Ba5ZnIn2, (010) film, ca. 7 Å thick, in the ordered crystal's own setting, outermost Ba sites occupied by Ca / hybrid DFT (HSE06) / calculated energy band gap 0.00 eV
HfTaAu (P4/nmm), (100) surface, 8.6 Å film / hybrid DFT (HSE06) / calculated energy band gap 0.00 eV